Within r2SCAN-D4//ωB97X-D3(BJ), gaseous Si(CF3)Cl3 (name: trichloro(trifluoromethyl)silane) (remark: not checked against measurements) is found to have an ionization energy without geometry relaxation of 11.27 eV, an adiabatic IP of 10.50 eV and a VDE of the anion of 2.98 eV.
N migration at Ru(10-10) (toward the bulk) (1.4 N/nm², most stable surface site → most stable subsurface site within the top 2.15 Å) was studied in RPBE on rescaled rev-vdW-DF2 geometries, where its E_a (overall, without ZPE) equals 1.69 eV.
Within vdW-DF2, Mo(NMe2)4 adsorbed on TiN(111), with a full layer of O in the places of the next N (adsorbed without dissociation, 1.08/nm²) (remark: an idealized termination; a bond of the surface opens) is found to have a closest bonding distance of adsorbate N to surface Ti of 2.12 Å.
an O vacancy near the interface of amorphous Al2O3 on amorphous InGaZn4O7 (5.0 Å into the amorphous InGaZn4O7 from interface 1, at a site bonded to 1 Ga + 3 Zn) was studied in HSE (remark: one site in one model; this method missed its lab check), where its isotropic Ga-69 hyperfine coupling constant of the atom with the largest spin density, charge state +1 equals 1668.1 MHz.
Within ωB97M-V//ωB97X-D3(BJ), gaseous SiCl3SiClSiCl3 (remark: not checked against measurements) is found to have an electron affinity E(optimized neutral) − E(optimized anion) of 3.58 eV.
missing N atom near the interface of a Si3N4 film on Si(001) (site in the amorphous Si3N4 film, 3.7 Å off interface 1, CN = 3 (Si)) was studied in r²SCAN (remark: one site in one model; the same calculation in HSE06 missed its lab check), where its ε(+1/0) − E_VBM, Si equals 0.16 eV and its ε(0/-1) − E_VBM, Si equals 0.51 eV.
Within PBE0-D3(BJ), the gas-phase reaction Zr(OiPr)4 + H2S → Zr(OiPr)3(SH) + iPrOH (remark: not checked against measurements) is found to have a ΔH_298K for the reaction of 30.4 kJ/mol and a reaction entropy ΔS_r (298 K, 1 bar) of 27 J/(mol K).
Measurements on Al (fcc, Fm-3m) at ambient pressure find a = 4.05 Å (298 K, X-ray diffraction). Within r²SCAN, Al (Fm-3m) (under a sustained equitriaxial tensile stress of 2 GPa) is found to have a unit-cell parameter a of 4.018 Å.
the dissociation of gaseous Bi(OH)3 into Bi(OH)2 and OH was studied in PBE0-D3(BJ)//ωB97X-D3(BJ) (remark: not checked against measurements), where its bond dissociation energy at 0 K equals 3.29 eV.
single W atom on unsupported graphene with a six-carbon pore, one hexagon in size, whose 6 pore-edge atoms are substituted by O was studied in r2SCAN+rVV10 (remark: not checked against measurements; assumes that the spin changes freely), where its penetration barrier through the sheet from the landing site equals 0.99 eV.
the reaction cyclo[CH2CH2CH2CH2CH2]* → cyclo[CH2CH2CH2CH2CH]* + H* on Mo/N-terminated β-Mo2N(001) was studied in RPBE//rev-vdW-DF2 (remark: not checked against measurements), where its ΔE_rxn (species adsorbed separately) equals 0.20 eV.
Tantalum substituting for hafnium in o-HfO2 (Pca21) (N↑ − N↓ equivalent to 1 μB at q = -2 and 0 μB at q = -3, higher-lying local minimum at q = -3) was studied in r²SCAN (remark: one charge is never the lowest (negative U); such barriers missed their lab check, and real ones can be far lower), where its classical barrier to electron trapping by the defect in charge state -2, from configuration-coordinate curves equals 0.16 eV and its Marcus electron-capture barrier, q = -2 equals 0.09 eV.
Within rev-vdW-DF2, substitutional P on the Se site in freestanding 1T-SnSe2 monolayer (remark: a lower bound, as the guest's own compounds aren't counted; not checked against measurements) is found to have an E_form (neutral), Sn-rich, P from black P of 1.53 eV and an E_form (neutral), Se-rich, P from black P of 1.94 eV.
A surface Mo atom (bonded to 10 Mo, and to 2 C of the adsorbate; 0.1 Å above the adsorbate-free surface's top heavy atom; one of 2 alike) beside intact adsorbed RuCp2 on uncovered (110) face of molybdenum (at a coverage of 0.89/nm²) was studied in r2SCAN+rVV10 (remark: partly dissociated, with a bond stretched by over 18%), where its minimum Mo–Mo bond length equals 2.69 Å, its longest Mo–Mo bond length equals 3.18 Å, its smallest r(Mo–C) to the adsorbed species equals 2.30 Å and its d_max(Mo–C_ads) equals 2.59 Å.
Within a collision-limit estimate on ωB97M(2)//PBE0-D3(BJ) with Lindemann falloff, the gas-phase reaction Al(CH3CH(CH2)CH3)2(MeCp) → Al(CH3CH(CH2)CH3)2 + MeCp (remark: not checked against measurements) is found to have a log10(k_max / s⁻¹) at 300 °C in 100 Pa N2, with k_max an upper bound on the rate constant of -10.7.
Within transition-state theory on HSE06-D3(BJ)//r2SCAN+rVV10, the reaction O-H* + RuCp2 → O-Ru(C5H5)* + CpH (RuCp2 = bis(cyclopentadienyl)ruthenium) at a full inhibitor layer of (dimethylamino)trimethylsilane (bound by SiMe3(NMe2) + H* → SiC3H9* + C2H7N; 2.8 per nm²), less one molecule per cell, on amorphous SiO2 with 4.1 OH per nm² (1.45 nm² cell, gas at 10 Pa) (remark: not checked against measurements; one patch of a glass that a learned potential made; the slab has a lower form; with estimated vibrations) is found to have an Arrhenius activation energy referenced to the adsorbed state at 250 °C of 2.50 eV, a log10(k/s⁻¹) from the adsorbed state at 250 °C of -12.5, a log10 of the backward rate constant (s⁻¹) at 250 °C of 3.6, a k_B T² d ln k_des/dT for the gaseous product at 250 °C of 1.24 eV, a log10 of the rate coefficient for desorption of the gaseous product in s⁻¹ at 250 °C of 6.0 and a log10 of the reactive uptake coefficient at 250 °C of -22.4.
Within HSE06 on r2SCAN+rVV10 geometries, Ge-doped layered hexagonal Al0.75Sc0.25N with charge-compensating cation vacancies (Ge on 12.5%, vacancies on 4.17% of cation sites), layers held flat (fully relaxed, single Al28Sc12Ge6N48 SQS) (remark: not checked against measurements) is found to have a VBM relative to wurtzite, aligned at the anions of 0.39 eV and an E_CBM − E_CBM(wurtzite), aligned at the anions of 0.02 eV.
an isolated Rh adatom at an Zn-alloyed A-type step edge on Rh(111) (Zn in alternate edge sites) was studied in GGA-PBEsol (remark: the added element's arrangement is assumed), where its E_step − E_terrace (adatom at the lower step edge) equals -1.255 eV.
polar orthorhombic (Pca21) HfO2 with Ba on 3.12% of the cation sites and compensating vacancies on 1.56% of the O sites ((001) film at -1% biaxial strain, one quasi-random Hf31BaO63 cell, uniform polarization reversal through the tetragonal structure) was studied in HSE06 on r2SCAN+rVV10 geometries, where its theoretical E_gap (at the transition state) equals 5.6 eV.
Vacancy-mediated cobalt diffusion on the copper sublattice in fcc Cu (path: the lowest for long-range travel) was studied in GGA-PBEsol (remark: a rival form or path lies close; this method missed its lab check), where its ΔV_m (> 0 if the migration barrier rises under compression) equals 2.1 Å3, its biaxial strain sensitivity of the activation energy for migration, (111) plane, tension positive, signed minimum over orientations equals -32 meV/%, its highest slope of migration energy vs. tensile biaxial strain in the (111) plane among hop orientations equals -25 meV/%, its (∂E_m/∂ε)_min over orientations, uniaxial stress along [100], tension positive equals -70 meV/% and its maximum strain derivative of the migration barrier over orientations, uniaxial stress along [100] (tensile strain positive) equals 29 meV/%.
Within r²SCAN, a Ga atom (bonded to 4 O at 1.82 to 1.96 Å) in amorphous multicomponent oxide with In, Ga and Zn cations in a mole ratio of 2:1:1 (sample 7, generated by quenching, no defect introduced) (remark: such values missed their lab check; a learned potential made the glass) is found to have a nuclear quadrupole coupling constant C_Q of ⁷¹Ga of 20.3 MHz and a quadrupolar asymmetry parameter η_Q of 0.84.
Within r2SCAN with spin–orbit coupling + Boltzmann transport with a constant mean free path, LaMgGa (P-62m) (r2SCAN structure) (remark: the same calculation in r2SCAN missed its lab check; so anisotropic that a polycrystal's value can lie far from the mean) is found to have a 1/(e·abs(mean R_H)) at 295 K of 0.169 ×10²² cm⁻³ and a Hall mobility μ_H at 295 K per nanometer of mean free path of 2.65 cm²/(V s).
Within r²SCAN, interstitial O at the coincidence interface of Al-terminated θ-CuAl2(001) with O-terminated α-quartz SiO2(0001) (solute coverage 1 atom per 1.08 nm², 3:5 coincidence cell, 15° rotation, SiO2 strained 3.5% and -0.4%) (remark: not checked against measurements; an idealized interface, with no sites tried inside the SiO2; the partner has distorted) is found to have a minimum segregation energy over all sites, referenced to an interstitial site in bulk CuAl2 (negative = attractive) of -1.08 eV.
A Zn atom (bonded to 5 O; 2.53 Å from the defect) at interstitial H (charge -1; as a hydroxyl; nearest metals Zn at 2.5 Å, In at 2.6 Å, Zn at 2.6 Å, Zn at 2.9 Å and Zn at 3.0 Å) in amorphous In-Ga-Zn oxide (In:Ga:Zn = 1:1:2) was studied in LAK on r2SCAN geometries (remark: such values missed their lab check; a learned potential made the glass; it may ionize in a larger cell; metals trap two of the electrons, and in HSE06 such forms are almost never as stable as charge +1; includes a lasting rearrangement of the glass; the sign means little, as η is near 1), where its C_Q(⁶⁷Zn) equals 11.9 MHz.